Computed values

Formula & Space group & System & Method & Result \\
\hline
NiRu$_2$Ti & I$\bar{4}$m2 & - & DFT (PBEsol) & mean density of states in a window of roughly ±0.2 eV centred on E$_F$ 0.983 states/eV per atom; average band velocity magnitude at E$_F$ 3.269 10⁵ m/s \\
SnCaS$_3$ & Pm$\bar{3}$m & at 12 GPa & r2SCAN+SOC & mean density of states in a window of roughly ±0.2 eV centred on E$_F$ 0.299 states/eV per atom \\